{"compound": "bare amorphous InGaZnO4", "system": "O atom (bonded to C, and to Zn of the surface) of intact adsorbed HCOOH, coverage 0.86 per nm²", "method": "r2SCAN on r2SCAN+rVV10 geometries", "remark": "one small patch, and a learned potential made the glass; at best metastable, as a reacted form is lower", "Bader atomic charge q(O) in the electronic ground state [e]": -1.22}
{"compound": "rock salt AlN with Ca on 4.17% of the cation sites and Ta on 2.08% of the cation sites", "system": "stress-free, one quasi-random Al45Ca2TaN48 cell", "method": "r²SCAN", "remark": "not checked against measurements", "lattice parameter a [Å]": 4.092}
{"compound": "one Ni-for-Si substitution 1.9 Å deep in PtSi(011) with Si termination", "system": "unit cell with b < a < c", "method": "r2SCAN+rVV10 on rescaled rev-vdW-DF2 geometries", "remark": "the same calculation in rev-vdW-DF2 missed its lab check on pure metals; metastable, as a structure with a displaced host atom lies lower", "substitutional formation energy referenced to ferromagnetic solid Ni and to solid Si [eV]": 1.11, "ΔE_seg (this site minus the equivalent site at 5.1 Å depth) [eV]": 0.10}
{"compound": "asymmetric CSL boundary of fcc Cu with an C interstitial, Σ75, 52.2°, (3 -4 0)/(2 -11 10)", "system": "stability rank 37 (of 70 sites, from the most stable down) by ML interatomic potential, 1.04 solute atoms per nm² of area", "method": "RPBE", "remark": "not checked against measurements; may depend on the cell's size", "energy of segregation from the most favorable bulk Cu site (negative for exothermic segregation) [eV]": -0.33}
{"compound": "gas-phase reaction InMe2(NHEt) → InMe2(NH2) + C2H4", "method": "PBE0-D3(BJ)", "remark": "not checked against measurements", "enthalpy of activation at 298 K (one step) [kJ/mol]": 252.4, "one-step activation entropy at 298 K and 1 bar [J/(mol K)]": -1}
{"compound": "aqueous ligand substitution [SiF5(H2O)]⁻ + F⁻ → [SiF6]²⁻ + H2O", "method": "r2SCAN-D4/SMD//B3LYP-D4 with 12 explicit outer waters", "remark": "the same calculation in ωB97M-V/SMD missed its lab check; the method's mean absolute error on like measurements is 1.9 log units", "base-10 logarithm of the binding constant K at 25 °C": -0.8}
{"compound": "reaction SiH2Cl* → SiH2* + Cl* on Si-terminated ZrSi2(021) (axes c < a < b)", "method": "harmonic transition-state theory on rev-vdW-DF2", "remark": "this method missed its lab check on barriers; the barrier may be too low, as DFT didn't follow the whole path", "base-10 logarithm of the forward reaction rate constant in s⁻¹ at 200 °C": 9.3, "base-10 logarithm of the forward reaction rate constant in s⁻¹ at 300 °C": 9.8, "base-10 logarithm of the forward reaction rate constant in s⁻¹ at 400 °C": 10.1, "log10 of the reverse rate constant in s⁻¹ at 300 °C, per site at unit coverages": 4.8}
{"compound": "O vacancy near the amorphous HfO2/amorphous Al2O3 interface", "system": "distance to interface 2 = 1.0 Å, in a-Al2O3, nearest neighbors 2 × Al, 1 × Hf", "method": "TASK", "remark": "one site in one model; a metastable level in HSE06; not converged with the cell's size; a lower structure may be missing; the same calculation in HSE06 missed its lab check", "+2/+1 CTL referenced to the VBM of amorphous HfO2 [eV]": 4.04}
{"compound": "isolated Al atom on suspended defect-free graphene, strained 2% biaxially in tension", "system": "adsorption site, 72-atom periodic sheet", "method": "r2SCAN+rVV10", "work function Φ from the vacuum level on the atom's side [eV]": 3.66}
{"compound": "amorphous SiO2 with 4.1 × 10¹⁴ Si-CH3 groups/cm²", "system": "etch step (*O)2Si(CH3)2 + HF(g) + H2O(g) → (*O)SiF(CH3)2 + *OH + H2O(g) (HF breaking the Si-O back bond, with H2O as the proton's relay), cleavage of the 1.65 Å bond of the Si initially coordinated by O at 1.64 and 1.65 Å and C at 1.84 and 1.85 Å, cell area 1.45 nm²", "method": "r2SCAN+rVV10", "remark": "this method missed its lab check on barriers; a lower adsorbed state, with the proton already passed, may exist; may include the release of crowding strain; one patch of a glass that a learned potential made; one site of one small amorphous model", "E(TS) − E(adsorbed reactants) [eV]": 1.25}
{"compound": "gaseous TaO⁻", "system": "triplet, anion of: tantalum monoxide", "method": "ωB97X-D3(BJ)", "zero-point energy [eV]": 0.059, "vibrational constant ω_e [cm^-1]": 952}
{"compound": "ordered Hf0.5Zr0.5O2", "space_group": "P21", "system": "gallium incorporated on the hafnium sublattice (Ga_Hf), chemically ordered alloy", "method": "r2SCAN with HSE06 band edges", "remark": "such peaks were too low in GaN; this method missed its lab check on levels", "vertical emission energy for radiative electron capture by the 0 state [eV]": 3.63}